First-principles data

Crystal  Case  Functional  Remark  NQCC C_Q for ¹⁷O [MHz]
low-density a-InGaZnO4 (ρ = 5.53 g/cm³)  O atom (bonded to 2 In and 2 Zn; 3.98 Å from the defect) at an O vacancy holding one H (charge -1; as H on metal; the missing O was bonded to 3 In and 1 Ga; nearest metals Ga at 2.0 Å, In at 2.2 Å, In at 2.3 Å, In at 2.7 Å and In at 3.0 Å)  LAK on r²SCAN geometries  such values missed their lab check; a learned potential made the glass; metals trap two of the electrons, and in HSE06 such forms are almost never as stable as charge +1  -3.25